{"compound": "InGa₄Al₂Sb₇", "space_group": "P1", "system": "neutral aluminum-on-antimony antisite defect (site 5 of 7), 28-atom cell, from the pure elements", "method": "MACE-MPA-0 (machine-learned potential)", "energy of formation [eV]": 1.19}
{"compound": "Ti₅Te₄", "space_group": "I4/m", "system": "neutral tellurium-on-titanium antisite defect (12-fold site), 27-atom cell, Te-rich", "method": "PET-OMat-S (machine-learned potential)", "energy of formation [eV]": 0.21}
{"compound": "2Ha-TaSe₂", "system": "neutral oxygen in an interstitial position, 24-atom cell, Ta-rich", "method": "PBE+D3(BJ)", "energy of formation [eV]": -0.99}
{"compound": "monoclinic NaOH", "system": "neutral hydrogen monovacancy, 24-atom cell, from the pure elements", "method": "DFT-r2SCAN", "remark": "doubtful: it includes the strain energy of another functional's geometry", "energy of formation [eV]": 2.67}
{"compound": "CaRu₂Ge₂", "space_group": "I4/mmm", "system": "neutral calcium-on-ruthenium antisite defect, 25-atom cell, from the pure elements", "method": "PET-OMat-S (machine-learned potential)", "energy of formation [eV]": 1.86}
{"compound": "InGa₅P₂As₄", "space_group": "Pm", "system": "neutral arsenic monovacancy (site 1 of 4), 24-atom cell, from the pure elements", "method": "PBEsol+D3(BJ)", "energy of formation [eV]": 2.64}
{"compound": "ScSb3Se4Te2", "space_group": "Cm", "system": "neutral Sb interstitial, 30-atom cell, from the pure elements", "method": "DFT-r2SCAN", "remark": "doubtful: it includes the strain energy of another functional's geometry", "energy of formation [eV]": 3.35}
{"compound": "CdZnSnO₄", "space_group": "Imma", "system": "neutral cadmium-on-tin antisite defect, 28-atom cell, from the pure elements", "method": "revTPSS", "remark": "doubtful: it includes the strain energy of another functional's geometry", "energy of formation [eV]": 4.61}
{"compound": "W₂SiGe", "space_group": "Pmm2", "system": "neutral tungsten monovacancy (next to 2 Ge and 4 Si), 32-atom cell, from the pure elements", "method": "DFT-PBE", "energy of formation [eV]": 1.88}
{"compound": "chalcopyrite ZnGeP₂", "space_group": "I4̄2d", "system": "neutral zinc-on-phosphorus antisite defect, 32-atom cell, from the pure elements", "method": "DFT-PBE", "energy of formation [eV]": 1.83}
{"compound": "NaInSe₂", "space_group": "R3̄m", "system": "neutral hydrogen in an interstitial position, 28-atom cell, from the pure elements", "method": "PW91", "remark": "doubtful: it includes the strain energy of another functional's geometry", "energy of formation [eV]": 1.31}
{"compound": "WMo", "space_group": "Cmme", "system": "neutral W-on-Mo antisite, 36-atom cell, Mo-rich", "method": "PET-OMat-S (machine-learned potential)", "energy of formation [eV]": -0.01}
{"compound": "6H-SiC", "space_group": "P63mc", "system": "neutral O interstitial, 48-atom cell, Si-rich", "method": "SevenNet-l3i5 (machine-learned potential)", "energy of formation [eV]": 0.33}
{"compound": "InGaAs₂", "space_group": "P3m1", "system": "neutral arsenic self-interstitial, 36-atom cell, from the pure elements", "method": "MACE-MPA-0 (machine-learned potential)", "energy of formation [eV]": 1.70}
{"compound": "Ga₂PSb", "space_group": "R3m", "system": "neutral lithium in an interstitial position, 32-atom cell, from the pure elements", "method": "PET-OMAD-S (machine-learned potential)", "energy of formation [eV]": -0.41}
{"compound": "LiAgTa₂O₆", "space_group": "R3", "system": "neutral tantalum monovacancy (site 2 of 2), 40-atom cell, from the pure elements", "method": "PET-OMat-S (machine-learned potential)", "energy of formation [eV]": 12.95}
{"compound": "Si₄GeC₃", "space_group": "P4̄3m", "system": "neutral carbon-on-silicon antisite defect, 32-atom cell, from the pure elements", "method": "PBE+D3(BJ)", "remark": "doubtful: it includes the strain energy of another functional's geometry", "energy of formation [eV]": 3.30}
{"compound": "scheelite-type KO₄I", "system": "neutral potassium monovacancy, 24-atom cell, from the pure elements", "method": "DFT-PBE", "energy of formation [eV]": 6.14}
{"compound": "half-Heusler ScPdSb", "space_group": "F-43m", "system": "neutral Sc vacancy, 24-atom cell, from the pure elements", "method": "DFT-PBEsol", "remark": "doubtful", "energy of formation [eV]": 3.75}
{"compound": "GaTe", "system": "neutral Ga vacancy in a sheet, 36-atom cell, Te-rich", "method": "DFT-PBEsol", "energy of formation [eV]": 1.46}
{"compound": "rhombohedral Sb₂Te₃", "space_group": "R3̄m", "system": "neutral antimony monovacancy, 35-atom cell, Sb-rich", "method": "DFT (LDA)", "remark": "doubtful: it includes the strain energy of another functional's geometry", "energy of formation [eV]": 1.66}
{"compound": "TiS₃", "space_group": "P2₁/m", "system": "neutral titanium monovacancy, 32-atom cell, Ti-rich", "method": "PBE+D3(BJ)", "energy of formation [eV]": 6.89}
{"compound": "BiSbSeTe2", "space_group": "P1", "system": "neutral Se interstitial, 30-atom cell, from the pure elements", "method": "PBE+D3(BJ)", "energy of formation [eV]": 1.33}
{"compound": "TiTaCN", "space_group": "R3m", "system": "neutral Ti vacancy, 28-atom cell, from the pure elements", "method": "r2SCAN+SOC", "remark": "doubtful: it includes the strain energy of another functional's geometry", "energy of formation [eV]": 3.81}
{"compound": "TaTeF₂", "space_group": "P4/mmm", "system": "neutral fluorine monovacancy, 32-atom cell, from the pure elements", "method": "rev-vdW-DF2", "remark": "doubtful: it includes the strain energy of another functional's geometry", "energy of formation [eV]": 4.24}
{"compound": "Ta2NbN3", "space_group": "Pmc21", "system": "neutral B interstitial, 24-atom cell, from the pure elements", "method": "PET-MAD-S 1.6 (machine-learned potential)", "energy of formation [eV]": 3.34}
{"compound": "Bi2Sb2S3Te3", "space_group": "Cm", "system": "neutral Sb vacancy (site 2 of 2), 30-atom cell, from the pure elements", "method": "DFT (LDA)", "remark": "doubtful: it includes the strain energy of another functional's geometry", "energy of formation [eV]": 2.47}
{"compound": "SnGeSi", "space_group": "P3m1", "system": "neutral oxygen in an interstitial position, 24-atom cell, from the pure elements", "method": "DFT-PBEsol", "energy of formation [eV]": -2.07}
{"compound": "MgCdS2", "space_group": "P3m1", "system": "neutral S vacancy (next to 1 Cd and 3 Mg), 36-atom cell, from the pure elements", "method": "PW91", "remark": "doubtful: it includes the strain energy of another functional's geometry", "energy of formation [eV]": 3.06}
{"compound": "A-type Y2O3", "space_group": "P-3m1", "system": "neutral O interstitial, 30-atom cell, O-rich", "method": "SevenNet-l3i5 (machine-learned potential)", "energy of formation [eV]": 0.54}
{"compound": "alpha-SnO", "system": "neutral oxygen monovacancy, under -0.75% of biaxial strain in the (001) plane, 32-atom cell, O-rich", "method": "SevenNet-l3i5 (machine-learned potential)", "remark": "doubtful: it includes the strain energy of another functional's geometry", "energy of formation [eV]": 3.54}
{"compound": "TaMoSe₄", "space_group": "P6̄m2", "system": "neutral molybdenum monovacancy, 24-atom cell, from the pure elements", "method": "DFT (LDA)", "remark": "doubtful: it includes the strain energy of another functional's geometry", "energy of formation [eV]": 5.36}